First-principles data

| Compound | System | Theory | Remark | Result |
|---|---|---|---|---|
| a Si dangling bond (backed by three O) with added F near the interface of SiO2 on Si(001) (model 2) | 2.6 Å into the amorphous SiO2 from interface 1 | HSE06 | one site in one model; shallow levels aren't counted; a lower structure may be missing | stable charge state throughout the Si band gap 0.00 e |
| transition state of the gas-phase protolysis Rh(EtCp)(cod) + CH3OH → Rh(CH3O)(cod) + EtCpH | singlet path; EtCpH: 1-ethylcyclopentadiene, cod: 1,5-cyclooctadiene | ωB97X-D3(BJ) | - | imaginary frequency ν‡ (absolute value) 678 cm^-1; q_Hirshfeld (first reactant fragment) 0.12 e |